First-principles data

PBEsol on HSE06 geometries predicts that an As–vacancy defect pair (As_N–V_N) in wurtzite GaN (net charge 0, electron spin 1/2, roughly Cs local symmetry) has a sum of As atomic spin populations of 0.00 electrons, a sum of Ga atomic spin populations of 0.61 electrons and a sum of N atomic spin populations of 0.39 electrons.
r2SCAN on HSE06 geometries gives a N–vacancy defect pair (N_As–V_Ga) in zinc-blende GaAs (F-43m) (-2 charge state, S = 1/2, symmetry close to C1) a sum of As atomic spin populations of 0.84 electrons, a sum of Ga atomic spin populations of 0.15 electrons and a sum of N atomic spin populations of 0.00 electrons.
DD-PBE0 on HSE06 geometries predicts that As at the Zr position in monoclinic ZrO2 (0 charge state, S = 1/2, symmetry close to C1) (remark: this charge is never the stable one) has a sum of As atomic spin populations of 0.35 electrons, a sum of O atomic spin populations of 0.63 electrons and a sum of Zr atomic spin populations of 0.02 electrons.
r2SCAN on HSE06 geometries predicts that As on C's site in C (Fd-3m) (charge 0, spin 1/2, about C3v symmetry) (remark: the cell is far too small for this state) has a sum of As atomic spin populations of 0.07 electrons and a sum of C atomic spin populations of 0.94 electrons.
DFT-HSE06 predicts that the As interstitial in diamond cubic Si (Fd-3m) (net charge 0, electron spin 1/2, roughly Cs local symmetry) has a sum of As atomic spin populations of 0.43 electrons and a sum of Si atomic spin populations of 0.57 electrons.
DFT-HSE06 gives an As–O defect pair (As_Si–O_i) in 4H-SiC (P63mc) (4H, defect at Si(k), charge state 0 with S = 1/2, symmetry close to C1) (remark: this charge is never the stable one; probably depends on the cell's size) a sum of As atomic spin populations of 0.01 electrons, a sum of C atomic spin populations of 0.29 electrons, a sum of O atomic spin populations of 0.01 electrons and a sum of Si atomic spin populations of 0.69 electrons.